Q: What does r2SCAN+rVV10 give for the reaction MoOCl4 → MoOCl3* + Cl* on aminated m-HfO₂(001) with 3.8 bridging NH₂/nm² and 3.8 bridging OH/nm² (1.06 nm² cell) (remark: the saddle may be that of another motion; the slab has a lower form)?
A: The dTS(Mo–O) of the bond formed in the reaction is 1.91 angstrom, the dTS(Cl–Hf) of the bond formed in the reaction is 2.74 angstrom, the dTS(Mo–Cl) of the bond cleaved in the reaction is 2.59 angstrom and the lower bound on ν_imag of the transition state is 30 cm-1.

Q: What does r2SCAN+rVV10 give for the reaction MoO2(acac)2 → MoO2(acac)* + acac* (MoO2(acac)2 = bis(acetylacetonato)dioxomolybdenum) on clean (111) surface of copper (1.48 nm² cell) (remark: crowded by its periodic images; the saddle may be that of another motion)?
A: The Mo-O interatomic distance at the TS geometry (shorter of two bonds broken in the reaction) is 3.38 angstrom, the longer of the two scissile Mo–O bond lengths in the TS geometry is 5.53 angstrom and the lower bound on ν_imag of the transition state is 39 cm-1.

Q: What does r2SCAN+rVV10 give for the reaction MoOCl4 → MoCl4* + O* on bare NiAl(110) (0.92 nm² cell)?
A: The dTS(Mo–O) of the bond cleaved in the reaction is 2.60 angstrom, the lower bound on ν_imag of the transition state is 63 cm-1 and the ΔZPE‡ relative to the separated reactants is -0.02 eV.

Q: What does r2SCAN+rVV10 give for the reaction MoO2Cl2 → MoOCl2* + O* on Mo(110), with half a layer of O in threefold hollows (2×1) (1.12 nm² cell)?
A: The dTS(Mo–O) of the bond cleaved in the reaction is 2.71 angstrom and the lower bound on ν_imag of the transition state is 43 cm-1.

Q: What does r2SCAN+rVV10 give for the reaction MoO2(acac)2 → MoO2(acac)* + acac* (MoO2(acac)2 = bis(acetylacetonato)dioxomolybdenum) on bare Pt(111) (1.67 nm² cell) (remark: a structure isn't fully relaxed; the saddle covers only part of the step)?
A: The Mo-O interatomic distance at the TS geometry (shorter of two bonds broken in the reaction) is 2.40 angstrom, the longer of the two scissile Mo–O bond lengths in the TS geometry is 4.58 angstrom and the lower bound on ν_imag of the transition state is 99 cm-1.